reaction Ir(CH2CHCHCH2)(Cp)* + O* → Ir(Cp)* + CH2CHCH(CH2)O* on Ir(100) by r2SCAN+rVV10//rev-vdW-DF2 (remark: this method puts whole depositions too far uphill) -> reaction energy at infinite separation of the adsorbed species -4.00 eV
the reaction H2* → 2 H* on Rh(211) precovered with 2.2 acac per nm², 1.78 nm² cell, acac: acetylacetonate by RPBE//rev-vdW-DF2 (remark: not checked against measurements; it may split as it lands) -> reaction energy at infinite separation of the adsorbed species -0.44 eV